Formula	Space group	Functional	Remark	Enthalpy of mixing ΔH_mix from the Immm end members MgTi5Ni6 and MgHf5Ni6 [meV per atom]
MgHf3Ti2Ni6	Immm	TM	doubtful: it includes the strain energy of another functional's geometry	-3.610